{"formula": "ionizing electron–Ga(CF₃)₂ collision producing Ga(CF₃) + CF₃⁺ + 2e in the gas phase", "xc": "ωB97M-V//ωB97X-D3(BJ)", "remark": "not checked against measurements", "thermochemical threshold at 0 K [eV]": 10.04}
{"formula": "the gas-phase dissociative electron attachment e⁻ + SeHCl → SeH⁻ + Cl", "xc": "r²SCAN-D4//ωB97X-D3(BJ)", "remark": "not checked against measurements", "thermochemical threshold at 0 K [eV]": 0.41}
{"formula": "gas-phase dissociative ionization e⁻ + GeMeI → GeMe⁺ + I + 2 e⁻", "xc": "ωB97M-V//ωB97X-D3(BJ)", "remark": "not checked against measurements", "thermochemical threshold at 0 K [eV]": 9.69}
{"formula": "ionizing electron–RhF(CO)₃ collision producing RhF(CO)₂ + CO⁺ + 2e in the gas phase", "xc": "B2GP-PLYP-D3(BJ)//ωB97X-D3(BJ)", "remark": "not checked against measurements", "thermochemical threshold at 0 K [eV]": 15.33}
{"formula": "gas-phase dissociative electron attachment e⁻ + SiMe2(OMe)2 → SiMe2(OMe) + OCH3⁻", "xc": "B2GP-PLYP-D3(BJ)//ωB97X-D3(BJ)", "remark": "not checked against measurements", "thermochemical threshold at 0 K [eV]": 3.68}
{"formula": "the gas-phase dissociative ionization e⁻ + n-C4H10 → nPr + CH3⁺ + 2 e⁻", "case": "parent molecule: butane", "xc": "CCSD(T)//ωB97X-D3(BJ)", "thermochemical threshold at 0 K [eV]": 13.56}
{"formula": "ionizing electron–Co(PF₃)₂ collision producing Co(PF₃) + PF₃⁺ + 2e in the gas phase", "xc": "r²SCAN-D4//ωB97X-D3(BJ)", "remark": "not checked against measurements; the double hybrid and the other functionals disagree", "thermochemical threshold at 0 K [eV]": 12.70}
{"formula": "gas-phase ion-pair formation e⁻ + GaMe2(NH3) → GaMe(NH3)⁺ + CH3⁻ + e⁻", "xc": "B2GP-PLYP-D3(BJ)//ωB97X-D3(BJ)", "remark": "not checked against measurements", "thermochemical threshold at 0 K [eV]": 8.26}
{"formula": "reaction CoCl(CO)₃(g) + e⁻ → Co(CO)₃⁻(g) + Cl(g)", "xc": "B2GP-PLYP-D3(BJ)//ωB97X-D3(BJ)", "remark": "not checked against measurements; the double hybrid and the other functionals disagree; a ground state's spin is unsure", "thermochemical threshold at 0 K [eV]": -1.24}
{"formula": "gas-phase ion-pair formation e⁻ + Hthd → (CH3)3CC(OH)CHCO⁻ (rearranged) + tBu⁺ + e⁻", "case": "parent molecule: 2,2,6,6-tetramethyl-3,5-heptanedione (enol)", "xc": "r²SCAN-D4//ωB97X-D3(BJ)", "remark": "not checked against measurements", "thermochemical threshold at 0 K [eV]": 7.22}
{"formula": "the gas-phase dissociative ionization e⁻ + MoO2FCl → MoOFCl⁺ + O + 2 e⁻", "xc": "CCSD(T)//ωB97X-D3(BJ)", "remark": "not checked against measurements; some of this molecule's thresholds have a large triples correction", "thermochemical threshold at 0 K [eV]": 15.66}
{"formula": "dissociative electron attachment to gas-phase RuI(CO)₄ producing RuI(CO)₃⁻ and CO", "xc": "r²SCAN-D4//ωB97X-D3(BJ)", "remark": "not checked against measurements", "thermochemical threshold at 0 K [eV]": -1.63}
{"formula": "gas-phase dissociative electron attachment e⁻ + MoCl5(SMe) → MoCl4(SMe)⁻ + Cl", "xc": "B2GP-PLYP-D3(BJ)//ωB97X-D3(BJ)", "remark": "not checked against measurements", "thermochemical threshold at 0 K [eV]": -2.50}
{"formula": "gas-phase ion-pair formation e⁻ + BH2(NHtBu) → BH(NHtBu)⁺ + H⁻ + e⁻", "xc": "CCSD(T)//ωB97X-D3(BJ)", "remark": "not checked against measurements", "thermochemical threshold at 0 K [eV]": 10.00}
{"formula": "gas-phase dissociative electron attachment e⁻ + SeMe(iPr) → SeMe⁻ + iPr", "xc": "r²SCAN-D4//ωB97X-D3(BJ)", "remark": "not checked against measurements", "thermochemical threshold at 0 K [eV]": 0.63}
{"formula": "gas-phase dissociative ionization e⁻ + SnCl4(PMe3) → SnCl4⁺ + PMe3 + 2 e⁻", "xc": "B2GP-PLYP-D3(BJ)//ωB97X-D3(BJ)", "remark": "not checked against measurements", "thermochemical threshold at 0 K [eV]": 12.25}
{"formula": "gas-phase dissociative electron attachment e⁻ + ZnMe(OSiMe3) → Zn(OSiMe3) + CH3⁻", "xc": "r²SCAN-D4//ωB97X-D3(BJ)", "remark": "not checked against measurements", "thermochemical threshold at 0 K [eV]": 3.20}
{"formula": "electron-induced dipolar dissociation of gaseous MnCl(CO)₃ into Cl⁻ and Mn(CO)₃⁺", "xc": "r²SCAN-D4//ωB97X-D3(BJ)", "remark": "not checked against measurements", "thermochemical threshold at 0 K [eV]": 8.09}
{"formula": "the gas-phase dissociative electron attachment e⁻ + HfFCl3 → HfFCl2 + Cl⁻", "xc": "B2GP-PLYP-D3(BJ)//ωB97X-D3(BJ)", "remark": "not checked against measurements", "thermochemical threshold at 0 K [eV]": 1.75}
{"formula": "the gas-phase ion-pair formation e⁻ + HfCp2(OH) → HfCp(OH)⁺ + Cp⁻ + e⁻", "xc": "B2GP-PLYP-D3(BJ)//ωB97X-D3(BJ)", "remark": "not checked against measurements", "thermochemical threshold at 0 K [eV]": 8.70}
{"formula": "gas-phase dissociative electron attachment e⁻ + TeEtF → TeEt + F⁻", "xc": "PBE0-D3(BJ)//ωB97X-D3(BJ)", "remark": "not checked against measurements", "thermochemical threshold at 0 K [eV]": 0.25}
{"formula": "loss of H⁻ from SiH₂(SH) on gas-phase electron attachment to leave neutral SiH(SH)", "xc": "B2GP-PLYP-D3(BJ)//ωB97X-D3(BJ)", "remark": "not checked against measurements", "thermochemical threshold at 0 K [eV]": 1.76}
{"formula": "dissociative ionization of gas-phase OsO₂F by electron impact to give OsO₂⁺ + F + 2e⁻", "xc": "PBE0-D3(BJ)//ωB97X-D3(BJ)", "remark": "not checked against measurements", "thermochemical threshold at 0 K [eV]": 14.90}
{"formula": "gas-phase ion-pair formation e⁻ + CoCp(C2H4) → CoCp⁻ + C2H4⁺ + e⁻", "xc": "PBE0-D3(BJ)//ωB97X-D3(BJ)", "remark": "not checked against measurements; a structure keeps a stray imaginary mode", "thermochemical threshold at 0 K [eV]": 11.30}